First-principles data

Formula & Symmetry & Theory & Remark & Bulk/shear modulus ratio & Speed of sound (longitudinal) [km s⁻¹] & Transverse sound velocity [km s⁻¹] & Average sound velocity [km s⁻¹] & Characteristic Debye temperature Θ [K] & Theoretical minimum κ_L [W m⁻¹ K⁻¹] \\
\hline
orthorhombic FeMn5Ta6 & Immm & DFT-r2SCAN & metallic, and in good metals electrons carry most of the heat & 2.14 & 5.36 & 2.88 & 3.21 & 396 & 1.1 \\
monoclinic Rb3Cs2IO6 & C2/m & DFT-r2SCAN & - & 2.18 & 3.53 & 1.88 & 2.10 & 228 & 0.54 \\